Simulation summary

With HISS + one-dimensional multiphonon theory with HSE06 coupling, we obtain for S on O's site in monoclinic HfO2 [P21/c] (on the O site with 3 Hf neighbours at a mean 2.08 Å, net spin 1 μB at charge +1 and 0 μB at charge 0) (remark: it has rearranged away from the named sites; one charge is never the lowest (negative U); the host also self-traps holes; depends on where the coupling is taken; such values missed their lab check badly, and real capture can be far faster) a direct MPE hole capture cross section at room temperature (initial charge 0) of 1.8e-17 cm².
Calculations on the reaction N-H* + Ru(EtCp)2 → N-Ru(EtCp)* + EtCpH (Ru(EtCp)2 = bis(ethylcyclopentadienyl)ruthenium) at a full inhibitor layer of methanesulfonic acid (bound by MeSO3H + NH2* → CH3SO3* + NH3; 3.4 per nm²), less one molecule per cell, on non-crystalline Si₃N₄ with 4.3 surface NH₂ and 4.3 surface NH per square nanometer (1.16 nm² supercell, gas pressure 10 Pa) with transition-state theory on rev-vdW-DF2//r2SCAN+rVV10 (remark: not checked against measurements; its edge-sharing tetrahedra may be unusually reactive; one patch of a glass that a learned potential made; the separated products may be too high; the slab has a lower form; with estimated vibrations) yield an Arrhenius desorption energy E_des of the gaseous product, T = 250 °C of 0.99 eV and a log10 of the desorption rate constant of the gaseous product in s⁻¹ at 250 °C of 8.8.
Calculations on an O atom (bonded to 3 Ga and 1 Zn; 3.26 Å from the defect) at interstitial H (charge -1; as H on metal; nearest metals Ga at 1.6 Å, Ga at 2.4 Å, Ga at 2.9 Å, Ga at 3.0 Å and Zn at 3.1 Å) in amorphous ternary oxide containing gallium and zinc in a mole ratio of 5 to 1 with r²SCAN (remark: not checked against measurements; a learned potential made the glass; usually not the lowest form at this charge; without the cell's charged background, about 0.2 eV higher per unit of positive charge; with the core hole its sign may differ) yield an initial-state O 1s binding energy relative to the average for oxygen in the defect-free film of 0.12 eV and an initial-state oxygen 1s core-electron binding energy minus that of the same atom without the defect of -0.09 eV.
Calculations on gaseous ZrH (name: zirconium monohydride) with r2SCAN-D4//ωB97X-D3(BJ) (remark: not checked against measurements) yield a VDE (anion) of 0.63 eV.
With r²SCAN, we obtain for Au on Si's site next to interstitial F in diamond cubic Si [Fd-3m] (charge +2, Cs but nearly C3v symmetry, local vibrational mode: the only one, mainly a stretch of Si-F) a harmonic vibrational frequency of 796 cm-1, a harmonic wavenumber for a supercell of 64 lattice sites with single-k-point sampling of 813 cm-1 and a harmonic frequency with one ²⁸Si atom 1.63 Å from the defect's F replaced by ³⁰Si of 786 cm-1.
With GGA-PBEsol, we obtain for anatase TiO2 with 4 Al for Ti and 2 O vacancies in 12 formula units (one quasi-random cell, stress-free, space group P1, the ideal anatase cell's axes a ≤ b) (remark: the same calculation in PBEsol on the r2SCAN+rVV10 structure missed its lab check) an optical dielectric constant along the a axis of 4.83, a relative permittivity at optical frequencies for E ∥ b of 4.48 and a high-frequency dielectric constant along c of 4.79.
Calculations on the dissociation of adsorbed SiI into adsorbed I and adsorbed Si on the Si-terminated NbSi₂(10-12) surface with harmonic transition-state theory on r2SCAN+rVV10//rev-vdW-DF2 (remark: the same calculation in rev-vdW-DF2 missed its lab check on barriers; the saddle is mainly another motion than the bond's breaking) yield a log10(k_rev/s⁻¹) at 300 °C, per site at unit coverages of 5.6.
Calculations on formation of a rearranged AlH(CF₃)⁺ ion via e⁻ + AlH₂(CF₃) → AlH(CF₃)⁺ + H + 2e⁻ in the gas phase with PBE0-D3(BJ)//ωB97X-D3(BJ) (remark: not checked against measurements) yield a thermodynamic threshold energy at 0 K of 9.76 eV.
Calculations on a lone copper adatom at an A step on Cu(111) whose edge has antimony in every second site with r2SCAN+rVV10 (remark: the adatom is metastable, as it's lower once it enters or rearranges the surface; the added element's arrangement is assumed) yield an adatom energy at the step bottom relative to the terrace of -0.534 eV.
Calculations on a Zn atom (bonded to 4 O; to 5 O without the defect; 2.26 Å from the defect) at an O vacancy holding two H (charge +2; as one H on metal and a hydroxyl; the missing O was bonded to 1 In and 2 Zn; nearest metals Zn at 1.9 Å, In at 2.2 Å, Zn at 2.4 Å, In at 3.1 Å and Zn at 3.6 Å) in amorphous In-Ga-Zn oxide (In:Ga:Zn = 2:1:3) with LAK on r2SCAN geometries (remark: such values missed their lab check; a learned potential made the glass) yield a C_Q(⁶⁷Zn) of 46.3 MHz.
With HSE, we obtain for an O vacancy with added NH near the interface of amorphous HfO2 on amorphous In2O3 (1.0 Å into the amorphous HfO2 from interface 1) (remark: one site in one model; the passivant doesn't stay bonded at the defect; this method missed its lab check) a thermodynamic transition level ε(+1/0) relative to the valence band maximum of amorphous In₂O₃ of 1.63 eV.
With rev-vdW-DF2, we obtain for Te-substitutional Ge in freestanding ML 2H-MoTe₂ a stable defect charge q (EF = midgap) of 0.00 e.
Calculations on an In atom (neighbours O at 2.07, 2.10, 2.13, 2.18 and 2.29 Å; nearest metal In at 3.13 Å; 2.34 Å from the defect) at an O vacancy (charge +2; the missing O was bonded to 4 In; nearest metals In at 1.8 Å, In at 2.3 Å, In at 2.7 Å, In at 2.7 Å and In at 3.4 Å) in amorphous ternary oxide containing indium and zinc in a mole ratio of 1 to 1 with r²SCAN (remark: such values missed their lab check, which had only other elements; a learned potential made the glass; the structure isn't a minimum in HSE06; includes a lasting rearrangement of the glass) yield a C_Q (e²qQ/h) of ¹¹⁵In of -176 MHz and an asymmetry ηQ of the quadrupole coupling tensor of 0.53.
Calculations on GeCl₄ on hydroxylated α-Al₂O₃(0001) with 15.3 bridging OH per nm² (undissociated, 0.73 molecules/nm²) with r2SCAN+rVV10 (remark: not checked against measurements) yield an adsorption energy, defined as E(adsorbate/surface) − E(surface) − E(free adsorbate) of -0.49 eV.
With r2SCAN+rVV10, we obtain for In-substituted Ga₀.₇₅Sc₀.₂₅N in the zinc blende structure, with an In cation site fraction of 8.33% (relaxed lattice parameters and positions (zero stress), one Ga₃₂Sc₁₂In₄N₄₈ SQS, no configurational averaging) an ECN of Ga of 4.0, a mean bond distance of Ga to its bonded neighbours of 1.962 Å, an ECN of Sc of 4.0, a mean bond distance of Sc to its bonded neighbours of 2.072 Å, an ECN of In of 4.0 and a mean bond distance of In to its bonded neighbours of 2.130 Å.
With ωB97X-D3(BJ), we obtain for TS(CuI + NH₃ → CuH(NH₂)I, gas-phase oxidative addition) (along the triplet reaction coordinate) a N···H separation in the bond undergoing cleavage of 1.42 Å, a bond order (Mayer) of the N–H bond undergoing cleavage of 0.29, a forming Cu–N bond length of 1.91 Å, a forming-bond Cu-N Mayer BO of 0.57, a forming Cu–H bond length of 1.72 Å and a forming-bond Cu-H Mayer BO of 0.63.
With PBE0-D3(BJ)//ωB97X-D3(BJ), we obtain for the gas-phase protolysis Rh(cod)Cp + HCl → Rh(cod)Cl + CpH (cod: 1,5-cyclooctadiene) (remark: the same calculation in ωB97M-V missed its lab check on transition metals' reaction enthalpies) a H(products) − H(reactants) at 298 K of 74.4 kJ mol⁻¹.
Calculations on the Ce_Zr defect in monoclinic zirconia with HSE (remark: less sure for a partly filled d or f shell; the carriers may be the host's own; a charge may not be stable; the host's gap may be too narrow; not checked against measurements) yield a trap level Et − Ev (0/2+) of 0.57 eV and a trap depth Ec − Et (0/2+) of 4.69 eV.
With r²SCAN, we obtain for an O atom (bonded to 2 In and 2 Zn at 1.97 to 2.25 Å) in amorphous ternary oxide containing indium and zinc in a mole ratio of 1 to 5 (defect-free, melt-quenched sample 2) (remark: such values missed their lab check; a learned potential made the glass) a ¹⁷O quadrupole coupling C_Q (eQV_zz/h) of 1.62 MHz and an asymmetry ηQ of the quadrupole coupling tensor of 0.43.
Calculations on the etch step *AsH + HBr(g) → Br (on 2 Ga) + *AsH-H (HBr splitting its H-Br bond) on GaAs(100)-(2×2), ending in As dimers with one H each (1.28 nm² surface cell) with HSE06-D3(BJ)//r2SCAN+rVV10 (remark: not checked against measurements) yield an activation energy from the adsorbed state of 0.83 eV, an energy of the TS referenced to the separated reactants of 0.37 eV, a reverse reaction barrier of 1.21 eV and an effective activation energy Ea,eff (largest uphill climb from any state to a later one) of 0.83 eV.
With dielectric-dependent range-separated hybrid r2SCAN, we obtain for Ge_ad on free-standing ML 2H-MoS₂ (remark: such values missed their lab check) a trap level Et − Ev (−/0) of 2.95 eV, a trap depth Ec − Et (−/0) of -0.20 eV and a position of the 0/-1 defect transition level relative to E_vac of -3.71 eV.
With rev-vdW-DF2, we obtain for the AbA BcB AbA BcB polytype of 4-layer MoSe₂ (bottom-up stacking notation, uppercase anions) (remark: not checked against measurements) a mean electrostatic potential at the atomic positions in layer 2 referenced to that in layer 1 (bottom layer counted first) of -40.8 mV, a mean electrostatic potential at the atomic positions in layer 3 referenced to that in layer 2 (bottom layer counted first) of 49.8 mV and a mean electrostatic potential at the atomic positions in layer 4 referenced to that in layer 3 (bottom layer counted first) of -61.4 mV.
With DFT-LDA, we obtain for AlN with dual cation substitution by B (16.7%) and Y (16.7%) in the layered-hexagonal (h-BN-type) phase, layers held planar (relaxed lattice parameters and positions (zero stress), one Al₃₂B₈Y₈N₄₈ SQS, no configurational averaging) (remark: not checked against measurements) a ΔE vs. wurtzite (B4) of 256.3 meV per formula unit.
Calculations on a B atom (in BH2; bonded to 2 H, and to 3 Ru of the surface) of the adsorbed product of the step BH3 → BH2* + H* on bare Ru(0001) (coverage 0.99 per nm²) with PBEsol ΔSCF on r2SCAN+rVV10 geometries (remark: not checked against measurements; the product may have lower forms) yield a B 1s binding energy shift relative to B bonded to 3 H in gas-phase BH₃, with the work function of the adsorbate-free surface added of -4.26 eV.